First-principles data

Formula  Symmetry  Theory  Calculated band gap [eV]
CaCo2Sn2  I4/mmm  DFT-HSE06  0.0